formula	space group	theory	result
SrGeTeO<sub>6</sub>	P312, no. 149	HSE06	calculated smallest direct band-gap energy E<sub>g</sub>,dir 5.36 eV; calculated E<sub>g</sub> (with SOC) 5.18 eV
In4ZrSe2S6	R3m	HSE06	calculated smallest direct band-gap energy E<sub>g</sub>,dir 1.78 eV